r²SCAN+rVV10 gives U₃TaSb₅ in P6₃/mcm, No. 193 (remark: the magnetic order is undecided) a highest magnetic moment on any atom of 2.57 μB, a spontaneous magnetization of 0.16 T, a Fermi-level spin polarization magnitude of 12 % and an energetic preference for ferromagnetism over the lowest-lying alternative ordering of -3 meV per magnetic atom.
r²SCAN+U predicts that Rb2Ni2(SeO3)3 in R3m has a highest magnetic moment on any atom of 1.71 μB, a spontaneous magnetization of 0.00 T and an energetic preference for ferromagnetism over the lowest-lying alternative ordering of -6 meV per magnetic atom.
r2SCAN gives Sr2ScO4 in I4/mmm a highest magnetic moment on any atom of 0.31 μB, a spontaneous magnetization of 0.11 T, a Fermi-level spin polarization magnitude of 100 % and an energetic preference for ferromagnetism over the lowest-lying alternative ordering of 14 meV per magnetic atom.
r²SCAN+U gives Na₂NiGaO₄ in P1̄, No. 2 a highest magnetic moment on any atom of 1.01 μB, a spontaneous magnetization of 0.00 T and an energetic preference for ferromagnetism over the lowest-lying alternative ordering of -3 meV per magnetic atom.
r²SCAN+U predicts that AgMn3O6 in P2/m has a highest magnetic moment on any atom of 3.29 μB, a spontaneous magnetization of 0.09 T and an energetic preference for ferromagnetism over the lowest-lying alternative ordering of -14 meV per magnetic atom.
r2SCAN gives AmNiBN in P4/nmm a highest magnetic moment on any atom of 5.69 μB, a spontaneous magnetization of 0.00 T, a Fermi-level spin polarization magnitude of 0.0 % and an energetic preference for ferromagnetism over the lowest-lying alternative ordering of -13 meV per magnetic atom.
r2SCAN gives GdPt₅B₂ in C2/m, No. 12 (remark: the magnetic order is undecided) a highest magnetic moment on any atom of 6.99 μB, a spontaneous magnetization of 0.00 T, a Fermi-level spin polarization magnitude of 0.0 % and an energetic preference for ferromagnetism over the lowest-lying alternative ordering of -2 meV per magnetic atom.
r2SCAN predicts that AcCu₃Tc₄O₁₂ in Im3̄, No. 204 has a highest magnetic moment on any atom of 1.48 μB, a spontaneous magnetization of 0.00 T, a Fermi-level spin polarization magnitude of 0.0 % and an energetic preference for ferromagnetism over the lowest-lying alternative ordering of -41 meV per magnetic atom.
r2SCAN predicts that Co₉H in P6₃mc, No. 186 has a highest magnetic moment on any atom of 1.93 μB, a spontaneous magnetization of 1.87 T, a Fermi-level spin polarization magnitude of 63 % and an energetic preference for ferromagnetism over the lowest-lying alternative ordering of 135 meV per magnetic atom.
r2SCAN gives FeRh₈ in I4/mmm, No. 139 a highest magnetic moment on any atom of 3.26 μB, a spontaneous magnetization of 0.18 T, a Fermi-level spin polarization magnitude of 18 % and an energetic preference for ferromagnetism over the lowest-lying alternative ordering of 58 meV per magnetic atom.
r2SCAN gives W₅Mn₂B₁₃ in P6̄m2, No. 187 a highest magnetic moment on any atom of 1.65 μB, a spontaneous magnetization of 0.00 T, a Fermi-level spin polarization magnitude of 0.0 % and an energetic preference for ferromagnetism over the lowest-lying alternative ordering of -68 meV per magnetic atom.
r2SCAN gives Ce₂MgFe₂ in P4/mbm, No. 127 a highest magnetic moment on any atom of 2.58 μB, a spontaneous magnetization of 0.19 T and a Fermi-level spin polarization magnitude of 42 %.
r²SCAN+rVV10 gives Fe₂O₃(OH) in P1̄, No. 2 a highest magnetic moment on any atom of 3.75 μB, a spontaneous magnetization of 0.00 T and an energetic preference for ferromagnetism over the lowest-lying alternative ordering of -200 meV per magnetic atom.
r2SCAN predicts that MgCdMnTe₃ in P3m1, No. 156 has a highest magnetic moment on any atom of 4.41 μB, a spontaneous magnetization of 0.00 T and an energetic preference for ferromagnetism over the lowest-lying alternative ordering of -41 meV per magnetic atom.
r2SCAN gives K₂NiO₃ in C2/c, No. 15 a highest magnetic moment on any atom of 1.10 μB, a spontaneous magnetization of 0.00 T and an energetic preference for ferromagnetism over the lowest-lying alternative ordering of -27 meV per magnetic atom.
r2SCAN gives V2SbO6 in P42/mnm a highest magnetic moment on any atom of 1.21 μB, a spontaneous magnetization of 0.37 T, a Fermi-level spin polarization magnitude of 100 % and an energetic preference for ferromagnetism over the lowest-lying alternative ordering of 7.3 meV per magnetic atom.